MoNS (R-3m), orbitals: Mo N S by r²SCAN+rVV10 => S p contribution to the monolayer conduction band minimum 11 %